Computed values

We ran RPBE+U on ZnSiN2 (R3m) and found that its average electron effective mass is 0.25 m0.
When Hf3TiO8 (P-43m) is calculated with revPBE, the average electron effective mass is 2.24 m0.
When Li4SrSe2I2 (P4/mmm) (ε_[110] = -2%, uniaxial) is calculated with DFT-PBE, the average electron effective mass is 0.54 m0.
When GeCO4 (Cc) is calculated with LAK, the average electron effective mass is 0.58 m0.
When InTe (P-6m2) is calculated with DFT (r2SCAN) (remark: doubtful), the average electron effective mass is 0.08 m0. In the lab, InTe (tetragonal, I4/mcm) shows an electron mass of 0.09 m_e.
We ran DFT (LDA) on RbNa5S6 (Amm2) (ε_biax = -1.5% in the (010) plane) and found that its average electron effective mass is 0.32 m0.
We ran DFT (LDA) on chalcopyrite MgSiP2 (I-42d) (+3% biaxial strain in the (001) plane, other dimensions held) and found that its average electron effective mass is 0.36 m0.
When K2SeBr6 (Fm-3m) (ε_[111] = -2%, uniaxial) is calculated with DFT-PBE (remark: doubtful), the average electron effective mass is 0.38 m0.
We ran optB86b-vdW on Pb2BiNbO6 (Amm2) (ε_biax = -1% in the (010) plane) and found that its average electron effective mass is 0.58 m0.
We ran DFT (r2SCAN) on CaHf2O5 (Cmcm) (+1.5% equibiaxial strain in (001), other strain components zero) and found that its average electron effective mass is 0.78 m0.
When BaTiO2S (Pm) (-2.4% strain along the [010] axis, no transverse cell relaxation) is calculated with DFT-PBEsol (remark: doubtful), the average electron effective mass is 1.05 m0.
We ran GLLB-SC on In2GaAlN4 (Pm) (ε_[010] = +1%, uniaxial) and found that its average electron effective mass is 0.15 m0.
When YNbO4 (Cmmm) (at 7.5 GPa) is calculated with DFT-PBEsol, the average electron effective mass is 0.82 m0.
We ran DFT (r2SCAN) on KScAg4O4 (I-4m2) (at a pressure of 10 GPa) and found that its average electron effective mass is 0.37 m0.
We ran DFT (LDA) on CaCO3 (Pnma) (+1.6% biaxial strain in the (001) plane) and found that its average electron effective mass is 1.35 m0.
We ran DFT (LDA) on ordered AlP0.25As0.75 (P3m1) and found that its average electron effective mass is 0.34 m0.
When ScTaO4 (P-4m2) (at a pressure of 7.5 GPa) is calculated with DFT-PBE (remark: doubtful), the average electron effective mass is 0.66 m0.
We ran GLLB-SC on tetragonal BaTiO3 (P4mm) and found that its average electron effective mass is 0.80 m0. Measurements on it find an electron mass of 6.5 m_e.
We ran DFT-PBEsol on MgV2O6 (C2/m) (remark: doubtful) and found that its average electron effective mass is 2.69 m0.
When PbSO3 (P21/m) (+1.5% biaxial strain in the (010) plane) is calculated with DFT-PBEsol, the average electron effective mass is 0.64 m0.
When GaAlO3 (R3m) (ε_biax = +0.8% in the (11-20) plane) is calculated with DFT-PBEsol, the average electron effective mass is 0.29 m0.
We ran DFT-PBEsol on W2MoO9 (P-3m1) (ε_biax = +1.2% in the (11-20) plane) (remark: doubtful) and found that its average electron effective mass is 0.22 m0.
We ran DFT-PBE on TiWO5 (Pm) (remark: doubtful) and found that its average electron effective mass is 0.79 m0.
We ran DFT-PBEsol on Hf3Sn3N8 (R-3m) and found that its average electron effective mass is 0.50 m0.